First-principles data

Al3Si7C8N2 (P-4m2), dilute Cu solute / DFT (r2SCAN) / heat of solution of Cu: 0.84 eV / heat of solution of Cu at saturation: 1.00 eV / change of volume by one atom of Cu: 6.5 Å³ / excess of the heat at saturation over that from the element: 0.16 eV
B4C7Re2W7 (Pmm2), copper dissolved at low concentration / DFT (r2SCAN) / heat of solution of Cu: 2.88 eV / heat of solution of Cu at saturation: 2.88 eV / change of volume by one atom of Cu: -0.6 Å³
Al2C3V5 (R-3m), copper dissolved at low concentration / DFT (r2SCAN) / heat of solution of Cu: 0.81 eV / heat of solution of Cu at saturation: 1.12 eV / change of volume by one atom of Cu: -0.6 Å³ / excess of the heat at saturation over that from the element: 0.31 eV
MAX-phase CGaV2, copper dissolved at low concentration / DFT (r2SCAN) / heat of solution of Cu: 0.24 eV / heat of solution of Cu at saturation: 0.24 eV / change of volume by one atom of Cu: -1.3 Å³ / excess of the heat at saturation over that from the element: 0.00 eV
sigma-phase Re3W2, copper dissolved at low concentration / DFT (r2SCAN) / heat of solution of Cu: 0.35 eV / heat of solution of Cu at saturation: 0.35 eV / change of volume by one atom of Cu: -4.4 Å³ / excess of the heat at saturation over that from the element: 0.00 eV
Co9TiW2 (R-3m), copper dissolved at low concentration / DFT (r2SCAN) / heat of solution of Cu: 0.10 eV / heat of solution of Cu at saturation: 0.10 eV / change of volume by one atom of Cu: 1.1 Å³ / excess of the heat at saturation over that from the element: 0.00 eV
C3Hf2NNbSc (R3m), copper dissolved at low concentration / DFT (r2SCAN) / heat of solution of Cu: 2.86 eV / heat of solution of Cu at saturation: 2.86 eV / change of volume by one atom of Cu: 8.9 Å³ / excess of the heat at saturation over that from the element: 0.00 eV
C7Ta8Zr3 (C2/m), copper dissolved at low concentration / DFT (r2SCAN) / heat of solution of Cu: 2.01 eV / heat of solution of Cu at saturation: 2.04 eV / change of volume by one atom of Cu: -1.0 Å³ / excess of the heat at saturation over that from the element: 0.04 eV